{"compound": "a-InGaZnO₄ model prepared by cooling at 270 K/ps", "system": "In atom (bonded to 5 O; to 6 O without the defect; 2.98 Å from the defect) at interstitial H (charge +1; as a hydroxyl; nearest metals Zn at 2.3 Å, In at 2.6 Å, Ga at 2.6 Å, Zn at 2.7 Å and In at 3.0 Å)", "method": "LAK on r2SCAN geometries", "remark": "such values missed their lab check, which had only other elements; a learned potential made the glass; the sign means little, as η is near 1", "¹¹⁵In NQCC (C_Q) [MHz]": 162}